In the lab, Ge0.5Si0.5 (alloy, amorphous) shows an optical gap of 1.43 eV (film, hydrogenated a-Si,Ge:H, about 50 at.% Ge, magnetron sputtered, Tauc plot).
Task: estimate the HSE06 with spin-orbit coupling result for zincblende Ge0.5Si0.5.
Answer: calculated band gap 1.0 eV

Task: estimate the r²SCAN result for Y2Pt2O7 in Fd-3m (temperature: 300).
Answer: lattice thermal conductivity in its best direction at 300 K by the Boltzmann equation in r2SCAN 20.52 W/(m K), mean lattice thermal conductivity with one isotope of each element at 300 K by the Boltzmann equation in r2SCAN 20.56 W/(m K), share of the heat-carrying phonons' scattering that is by four-phonon collisions at 300 K by the Boltzmann equation in r2SCAN 3.4 %, free path beyond which half of the heat is carried at 300 K by the Boltzmann equation in r2SCAN 200.7 nm, lattice thermal conductivity along a at 300 K by the Boltzmann equation in r2SCAN 20.52 W/(m K) and lattice thermal conductivity along b at 300 K by the Boltzmann equation in r2SCAN 20.52 W/(m K)

Task: estimate the r²SCAN result for ScHfMn2Co4 in P4/mmm.
Answer: formation energy -0.3 eV/atom

Task: estimate the r²SCAN result for Sr3Ti3O8 in Cmmm.
Answer: density 4.96 g/cm³, energy above competing phases 14 meV/atom, cohesive energy 6.31 eV/atom and states at Fermi level 0.22 per eV per atom

Q: What does r²SCAN give for Ru3Rh3H4 in R-3m?
A: The bulk modulus is 262 GPa.

Q: What does HSE give for PbSnGe2Te4 in R3m?
A: The volume is 31 Å³/atom.

Q: What does r²SCAN give for Ti4In2B2C in R-3m?
A: The volume is 14 Å³/atom.

Q: What does HSE06, without spin-orbit coupling give for Tm2O3 in Ia-3 (wavelength: 213, thickness: 1200, diameter: 40, bias: 3, gap: HSE06, bands: semilocal, hole mobility: 3.5) (remark: with an input set by hand; 4f levels left out)?
A: The calculated band gap in the photodiode is 5.63 eV.

Task: estimate the GGA-PBEsol result for CaAg5Cd in I-4m2.
Answer: formation energy -0.2 eV/atom

Task: estimate the GGA-PBEsol result for Sc2SiBSe in R3m.
Answer: density 4.48 g/cm³, energy above competing phases 52 meV/atom and states at Fermi level 0.25 per eV per atom

Task: estimate the r²SCAN result for Cu5Zn3Al3 in P3m1.
Answer: bulk modulus 125 GPa

Task: estimate the r²SCAN result for HfAl4C4 in P-3m1.
Answer: shear modulus 142 GPa and Young's modulus 340 GPa

Task: estimate the r²SCAN result for Ba3HfTi2O9 in P-3m1.
Answer: electronic permittivity 5.35, lowest optical vibration at Γ -111 cm⁻¹ and highest vibration at Γ, with the longitudinal shift 778 cm⁻¹

Q: What does GGA-PBEsol give for Zr2CdC in R-3m?
A: The formation energy is -0.6 eV/atom.

Q: What does r2SCAN, at 300 K with vibrations give for PaMnC2 in P4/nmm?
A: The volume at 300 K with vibrations by r2SCAN is 11.95 Å³ per atom.

Q: What does r²SCAN give for Zr2O3S in Pcca?
A: The calculated least direct gap is 2.25 eV.